Simulation summary

[DFT-LDA] Mg2CdTi (P4/mmm, #123): computed electronic band gap = 0.0 eV
[GGA-PBEsol] AlWO4 (P-421m, #113): computed electronic band gap = 0.0 eV
[HSE06+D3(BJ)] TaSnTiSe6 (P3m1, #156): computed electronic band gap = 0.0 eV
[r²SCAN] Cu5AgNi2 (C2/m, #12), (010)-plane biaxial strain: +2%: computed electronic band gap = 0.0 eV
[r²SCAN] Ga5P2AsSb2 (I-4m2, #119), (001)-plane biaxial strain: -1%: computed electronic band gap = 0.7 eV
[r2SCAN+rVV10] Ni4BSi (P4/mmm, #123): computed electronic band gap = 0.0 eV
[HSE] Al3Rh4Ir2Ge3 (Pmmm, #47): computed electronic band gap = 0.0 eV
[TASK] Pb3Cd2S3Se2 (Imm2, #44): computed electronic band gap = 2.2 eV
[vdW-DF-cx] Pt2Ta (Immm, #71): computed electronic band gap = 0.0 eV
[SG4] Ga2AlAg3S6 (P31c, #159): computed electronic band gap = 1.1 eV
[GLLB-SC] ZrSnS2Se2 (P3m1), -2.4% biaxial strain in the (0001) plane: computed electronic band gap = 1.0 eV
[GGA-PBEsol] BaLa2PdO5 (P4/mbm): computed electronic band gap = 2.4 eV